A free-standing (0001) slab, 0.85 nm thick, of Ru (P6_3/mmc) (thickness of 4 atomic planes) was studied in r²SCAN, where its g(EF), electronic density of states per atom at the Fermi level equals 1.31 states/(eV atom).